Relaxed structures from a DFT study of SiH3(NMe2) adsorbed on Ge(110), with one H on each top Ge atom

They can include metastable forms and reference structures, such as a clean host or a free molecule. Learned potentials proposed many of the starting structures, and made any amorphous part.

A slab (C2Ge60H33NSi), relaxed in r2SCAN+rVV10 with the first 24 atoms held:
97
Lattice="11.9997 0 0 0 11.3135 0 0 0 31" pbc="T T F"
H 2 0.518 5
H 6 0.518 5
H 10 0.518 5
H 0 3.724 5
H 4 3.724 5
H 8 3.724 5
H 2 6.175 5
H 6 6.175 5
H 10 6.175 5
H 0 9.381 5
H 4 9.381 5
H 8 9.381 5
Ge 2 1.414 6.253
Ge 6 1.414 6.253
Ge 10 1.414 6.253
Ge 0 2.828 6.253
Ge 4 2.828 6.253
Ge 8 2.828 6.253
Ge 2 7.071 6.253
Ge 6 7.071 6.253
Ge 10 7.071 6.253
Ge 0 8.485 6.253
Ge 4 8.485 6.253
Ge 8 8.485 6.253
Ge 2.001 -0.001 8.234
Ge 0.001 4.244 8.234
Ge 4 4.244 8.233
Ge 8.001 4.245 8.23
Ge 2.001 5.657 8.234
Ge 6 5.657 8.233
Ge 10.001 5.657 8.233
Ge 0.001 9.899 8.234
Ge 4 9.899 8.234
Ge 8.001 9.899 8.233
Ge 6 11.311 8.231
Ge 10.001 11.311 8.231
Ge 2.001 1.413 10.227
Ge 6.001 1.415 10.219
Ge 10.001 1.415 10.219
Ge 0.001 2.829 10.226
Ge 4.001 2.829 10.225
Ge 8.001 2.829 10.217
Ge 2.002 7.07 10.228
Ge 6.001 7.069 10.227
Ge 10.001 7.07 10.227
Ge 0.001 8.485 10.227
Ge 4.002 8.486 10.228
Ge 8 8.486 10.226
Ge 2.002 0.001 12.222
Ge 6.002 0.01 12.216
Ge 9.999 0.003 12.212
Ge 0.001 4.244 12.221
Ge 4.004 4.239 12.222
Ge 8.001 4.229 12.216
Ge 2.004 5.654 12.221
Ge 6.006 5.651 12.218
Ge 9.996 5.651 12.218
Ge 0 9.902 12.22
Ge 4.005 9.904 12.22
Ge 7.998 9.904 12.217
Ge 2.003 1.43 14.196
Ge 6.005 1.429 14.198
Ge 10 1.43 14.186
Ge 0.002 2.812 14.193
Ge 4.004 2.812 14.199
Ge 8.002 2.815 14.202
Ge 2.002 7.088 14.191
Ge 6.003 7.082 14.191
Ge 9.998 7.085 14.189
Ge -0.001 8.469 14.19
Ge 4.005 8.47 14.191
Ge 8 8.472 14.189
H 2 0.531 15.449
H 6.003 0.497 15.423
H 10.015 0.509 15.422
H 3.999 3.719 15.445
H 11.995 3.708 15.448
H 8.014 3.765 15.409
H 2.002 6.194 15.446
H 6.005 6.187 15.446
H 9.996 6.191 15.446
H 4.008 9.364 15.447
H 8 9.368 15.445
H 11.996 9.363 15.445
H 8.658 0.003 17.291
H 9.851 2.139 17.314
H 6.388 4.04 17.438
H 5.211 1.896 17.54
N 7.804 1.875 17.701
H 8.972 3.62 17.715
H 6.939 11.276 17.697
C 7.889 0.443 17.936
C 9.063 2.557 17.951
Si 6.338 2.7 18.074
H 8.147 0.199 18.977
H 9.395 2.463 18.995
H 6.099 2.903 19.536

A slab (C2Ge60H33NSi), relaxed in r2SCAN+rVV10 with the first 24 atoms held:
97
Lattice="11.9997 0 0 0 11.3135 0 0 0 31" pbc="T T F"
H 2 0.518 5
H 6 0.518 5
H 10 0.518 5
H 0 3.724 5
H 4 3.724 5
H 8 3.724 5
H 2 6.175 5
H 6 6.175 5
H 10 6.175 5
H 0 9.381 5
H 4 9.381 5
H 8 9.381 5
Ge 2 1.414 6.253
Ge 6 1.414 6.253
Ge 10 1.414 6.253
Ge 0 2.828 6.253
Ge 4 2.828 6.253
Ge 8 2.828 6.253
Ge 2 7.071 6.253
Ge 6 7.071 6.253
Ge 10 7.071 6.253
Ge 0 8.485 6.253
Ge 4 8.485 6.253
Ge 8 8.485 6.253
Ge 10.001 -0.001 8.233
Ge 0.001 4.243 8.233
Ge 4 4.244 8.23
Ge 8.001 4.243 8.234
Ge 2.001 5.656 8.232
Ge 6.001 5.656 8.231
Ge 10.001 5.657 8.234
Ge 0 9.9 8.233
Ge 4.001 9.9 8.234
Ge 8.001 9.9 8.232
Ge 2 11.312 8.233
Ge 6.001 11.312 8.233
Ge 2.002 1.41 10.227
Ge 6.001 1.411 10.227
Ge 10.002 1.411 10.226
Ge 0.002 2.827 10.225
Ge 4.001 2.826 10.216
Ge 8.002 2.826 10.226
Ge 2.001 7.073 10.222
Ge 6.001 7.073 10.22
Ge 10.001 7.072 10.226
Ge 0.001 8.489 10.227
Ge 4.001 8.489 10.228
Ge 8.001 8.489 10.226
Ge 2.003 0.004 12.228
Ge 5.999 0.003 12.227
Ge 10.003 0 12.223
Ge 0.003 4.242 12.217
Ge 4.001 4.24 12.203
Ge 8.002 4.243 12.217
Ge 2.003 5.655 12.21
Ge 6 5.653 12.205
Ge 10.003 5.656 12.218
Ge 0.005 9.9 12.225
Ge 4.001 9.898 12.227
Ge 8.001 9.902 12.221
Ge 2.006 1.441 14.199
Ge 5.994 1.442 14.195
Ge 10.002 1.434 14.193
Ge 0.002 2.819 14.194
Ge 4 2.834 14.186
Ge 8 2.818 14.192
Ge 2.004 7.071 14.189
Ge 6.005 7.078 14.177
Ge 10.004 7.083 14.192
Ge 0.008 8.462 14.193
Ge 4.002 8.458 14.196
Ge 8.003 8.466 14.188
H 10 0.538 15.447
H 8.002 3.718 15.444
H 11.993 3.724 15.441
H 3.991 3.771 15.406
H 2.008 6.159 15.429
H 6.017 6.166 15.419
H 10.001 6.186 15.445
H 0.011 9.355 15.45
H 7.994 9.357 15.446
H 2.011 0.544 15.451
H 5.991 0.549 15.452
H 4.005 9.349 15.455
H 5.787 4.734 17.284
H 4.624 6.893 17.293
H 2.313 2.912 17.367
H 1.177 5.072 17.58
H 4.904 3.275 17.748
N 3.763 5.037 17.754
H 2.917 6.957 17.751
C 5.02 4.34 17.961
C 3.87 6.469 17.966
Si 2.285 4.219 18.074
H 5.395 4.444 18.99
H 4.163 6.724 18.995
H 2.03 3.931 19.519

A slab (C2Ge60H33NSi), relaxed in r2SCAN+rVV10 with the first 24 atoms held:
97
Lattice="11.9997 0 0 0 11.3135 0 0 0 31" pbc="T T F"
H 2 0.518 5
H 6 0.518 5
H 10 0.518 5
H 0 3.724 5
H 4 3.724 5
H 8 3.724 5
H 2 6.175 5
H 6 6.175 5
H 10 6.175 5
H 0 9.381 5
H 4 9.381 5
H 8 9.381 5
Ge 2 1.414 6.253
Ge 6 1.414 6.253
Ge 10 1.414 6.253
Ge 0 2.828 6.253
Ge 4 2.828 6.253
Ge 8 2.828 6.253
Ge 2 7.071 6.253
Ge 6 7.071 6.253
Ge 10 7.071 6.253
Ge 0 8.485 6.253
Ge 4 8.485 6.253
Ge 8 8.485 6.253
Ge 10 -0.001 8.233
Ge 0.001 4.243 8.232
Ge 4.001 4.244 8.231
Ge 8.001 4.243 8.234
Ge 2.001 5.655 8.229
Ge 6.001 5.657 8.234
Ge 10.001 5.656 8.233
Ge 0 9.901 8.233
Ge 4.001 9.901 8.233
Ge 8.001 9.9 8.233
Ge 2.001 11.312 8.234
Ge 6.001 11.312 8.232
Ge 2.001 1.411 10.228
Ge 6.002 1.411 10.226
Ge 10.001 1.411 10.227
Ge 0 2.827 10.223
Ge 4.002 2.826 10.22
Ge 8.001 2.828 10.226
Ge 2.001 7.074 10.215
Ge 6.002 7.073 10.226
Ge 10.002 7.072 10.225
Ge 0.002 8.489 10.226
Ge 4.001 8.488 10.227
Ge 8.003 8.488 10.226
Ge 2.001 0.001 12.227
Ge 10.004 0 12.224
Ge 0.003 4.244 12.211
Ge 4.001 4.247 12.204
Ge 8.003 4.244 12.218
Ge 2.001 5.659 12.201
Ge 6.003 5.656 12.216
Ge 10.003 5.658 12.217
Ge 0.002 9.896 12.226
Ge 4 9.897 12.227
Ge 8.003 9.899 12.222
Ge 6.001 11.31 12.22
Ge 2.003 1.441 14.197
Ge 6.004 1.433 14.188
Ge 10.008 1.437 14.194
Ge 0.005 2.828 14.191
Ge 4.006 2.82 14.175
Ge 8.005 2.816 14.192
Ge 1.999 7.066 14.182
Ge 6.001 7.082 14.192
Ge 10.002 7.082 14.194
Ge 0.006 8.46 14.197
Ge 3.994 8.457 14.195
Ge 8.002 8.466 14.193
H 5.994 0.542 15.445
H 10.01 0.542 15.449
H 0.006 3.737 15.434
H 4.02 3.732 15.418
H 8 3.713 15.445
H 1.987 6.129 15.401
H 6.004 6.181 15.444
H 9.996 6.178 15.442
H 0.012 9.359 15.448
H 8 9.362 15.447
H 2.007 0.55 15.455
H 3.99 9.35 15.452
H 3.82 5.185 17.243
H 2.608 3.05 17.297
H 0.402 7.088 17.371
H 11.211 4.957 17.591
H 2.974 6.668 17.701
H 0.911 3.031 17.792
N 1.799 4.931 17.755
C 3.074 5.604 17.928
C 1.878 3.499 17.981
Si 0.343 5.783 18.08
H 2.187 3.249 19.007
H 3.466 5.508 18.951
H 0.098 6.081 19.524
